Simulation summary

1. tetragonal yttrium(III) phosphate: hybrid DFT (HSE06) theoretical band gap 7.8 eV; vs observed: band gap 8.1 eV
2. cerium hexaboride (CeB6) (space group Pm-3m): MS2 (remark: in its own antiferromagnetic order) net moment 0.0 μB/atom
3. Td-tungsten(IV) telluride: SCAN net moment 0.0 μB/atom
4. siderite (FeCO3) (space group R-3c): HSEsol theoretical band gap 3.5 eV